DFT results

Q: What does PBEsol give for tetragonal ZrNbMo$_2$Cr$_4$C$_4$ (I4mm)?
A: The formation energy is -0.2 eV/atom.

Task: estimate the PBEsol result for Al-site Sn (Sn$_\text{Al}$) (next to 5 Al, 4 Ni, 4 Ru and 1 Ti) in tetragonal TiRu$_2$NiAl$_2$ (P4mm) (site fraction 1/8).
Answer: density of states within about 0.4 eV of the Fermi level 0.427 states/eV per atom

Task: estimate the LDA result for Sn-site Be (Be$_\text{Sn}$) in stannite-type Cu$_2$HgSnSe$_4$ (site fraction 1/4) (remark: doubtful: it includes the strain energy of another functional's geometry).
Answer: substitution energy -0.1 eV

Task: estimate the r²SCAN result for P substituting for C (next to 3 Nb and 3 Zr) in ZrNb3Al2C2 (P3m1) (1 in 8).
Answer: lattice constant a 3.187 Å, lattice constant c 14.12 Å, mean distance from the doped site to its 6 nearest neighbours 2.374 Å and change in volume per atom 2.442 %